{"formula": "LaCrAsO6", "sg": "Cc", "xc": "r2SCAN+U", "maximum local magnetic moment [μ_B]": 1.67, "magnetization [T]": 0.00, "min(E_non-FM) − E_FM [meV per magnetic atom]": -2}
{"formula": "SrCu2Sb2", "sg": "I4/mmm", "xc": "r2SCAN meta-GGA", "energy width of the hyperbolic regime [eV]": 0.00, "chroma √(a*² + b*²)": 2, "L*": 74.8, "CIELAB red–green component": -1, "b* (yellowness/blueness)": 2, "minimum plasma energy over polarizations [eV]": 3.26}
{"formula": "SbTe2Se6", "sg": "C2/m", "xc": "r2SCAN+rVV10", "theoretical E_gap [eV]": 0.00}
{"formula": "topaz (Al2SiO4F2)", "xc": "HSE06 hybrid DFT", "heat of formation [eV/atom]": -3.28, "measured": "formation enthalpy -3084.5 kJ/mol, or -3.5521 eV/atom (topaz, 298.15 K)"}
{"formula": "SrBi2Te4", "sg": "R-3m", "xc": "vdW-DF3-opt2", "net magnetic moment μ [μ_B/atom]": 0.00}
{"formula": "Mn4RuGa5", "sg": "P4/mmm", "case": "(105) surface", "xc": "r2SCAN meta-GGA", "surface energy γ [J m-2]": 1.11}
{"formula": "Ti4Ir3", "sg": "I4/mmm", "case": "(105) surface", "xc": "r2SCAN meta-GGA", "surface energy γ [J m-2]": 2.02}
{"formula": "MgCdS2", "sg": "I-42d", "xc": "HSEsol", "theoretical minimum vertical gap between the valence and conduction bands [eV]": 3.17, "theoretical fundamental gap including spin–orbit effects [eV]": 3.15, "mass per unit volume [g/cc]": 3.56, "decomposition energy ΔE_d (compound minus competing phases) [meV/atom]": 31}
{"formula": "La2Ir9B6", "sg": "P6/mmm", "xc": "r2SCAN meta-GGA", "theoretical E_gap [eV]": 0.00}
{"formula": "AgInTeSe", "sg": "I212121", "case": "temperature: 300", "xc": "GGA-PBEsol", "remark": "without scattering by electrons", "lattice thermal conductivity along the most conductive direction at 300 K from the Boltzmann transport equation with PBEsol [W/m-K]": 1.39, "directionally averaged isotopically pure lattice thermal conductivity κ_lat at 300 K from the Boltzmann transport equation with the PBEsol functional [W/m-K]": 1.36, "phonon thermal conductivity in the a direction at 300 K from the BTE with PBEsol force constants [W/m-K]": 1.36, "PBEsol phonon thermal conductivity in the b direction at 300 K from Boltzmann transport theory [W/m-K]": 1.39, "κ_L along the c axis at 300 K from the phonon BTE with PBEsol [W/m-K]": 1.33}
{"formula": "Ba3Rh2In2", "sg": "Pbcm", "xc": "r2SCAN+rVV10", "heat of formation [eV/atom]": -0.45}
{"formula": "BaZnIn", "sg": "C2/m", "xc": "anisotropic Eliashberg theory in r2SCAN", "superconducting transition temperature from anisotropic Eliashberg theory in r2SCAN, including any correction for spin-orbit coupling [K]": 5.4}